DFT results

formation of the Rh(CO)$_{3}$⁺/F⁻ ion pair in electron collisions with free RhF(CO)$_{3}$ molecules
functional: PBE0-D3(BJ)//ωB97X-D3(BJ)
remark: not checked against measurements
reaction threshold energy from thermochemistry at 0 K: 8.43 eV

gas-phase dissociative ionization e⁻ + BMe2(PH3) → BMe(PH3) + CH3⁺ + 2 e⁻
functional: B2GP-PLYP-D3(BJ)//ωB97X-D3(BJ)
remark: not checked against measurements; a ground state's spin is unsure
reaction threshold energy from thermochemistry at 0 K: 13.65 eV

gas-phase ion-pair formation e⁻ + Se(NMe2)2 → Se(NMe2)⁺ + NMe2⁻ + e⁻
functional: PBE0-D3(BJ)//ωB97X-D3(BJ)
remark: not checked against measurements
reaction threshold energy from thermochemistry at 0 K: 9.10 eV

the gas-phase dissociative electron attachment e⁻ + SnH2I2 → SnHI2 + H⁻
functional: ωB97M-V//ωB97X-D3(BJ)
remark: not checked against measurements
reaction threshold energy from thermochemistry at 0 K: 2.15 eV